Simulation summary

- ramsdellite TiO2 in Pnma, #62, NSP calculation: r2SCAN+U heat of formation -3.2 eV per atom; vs experimental value: TiO2 (phase not stated): formation enthalpy = -944.7 kJ/mol (298 K)